Task: estimate the HSE result for the (1 1 0) facet of Ti2W [I4/mmm, tetragonal] (11.3 Å film).
Answer: computed band gap 0.00 eV

Task: estimate the DFT-LDA result for the point defect V(Ru)[0] in Cs2RuCl5Br [I4mm, tetragonal] (36-atom cell, from the pure elements) (remark: doubtful: it includes the strain energy of another functional's geometry).
Answer: defect formation energy 3.15 eV

Q: What does r2SCANh give for Sn3Si4Ge7 [Imm2, orthorhombic]?
A: The computed widest gap near the Fermi level is 0.619 eV and the computed gap between filled and empty levels is 0.619 eV.

Task: estimate the HSE result for the (0 0 1) facet of HfPdAu2 [Pmmn, orthorhombic] (10.0 Å film).
Answer: computed band gap 0.00 eV

Q: What does vdW-DF3-opt1 give for the (11-20) surface of MgLaAu2Zn2 [P-3m1] (6.7 Å film)?
A: The density of states within about 0.2 eV of the Fermi level is 0.674 states/eV per atom.

Task: estimate the r²SCAN result for GdPd2GaSi2 [Cmmm].
Answer: net moment 1.18 μB per atom

Q: What does HSE give for a (100) slab of Hf3Al2 (about 11 Å thick)?
A: The density of states within about 0.2 eV of the Fermi level is 0.751 states/eV per atom.

Q: What does DFT-LDA give for the point defect Te(As) (site 2 of 4) in Ga3Al4As7 [Imm2, orthorhombic] (1 in 14)?
A: The computed widest gap near the Fermi level is 0.992 eV and the computed gap between filled and empty levels is 0.000 eV.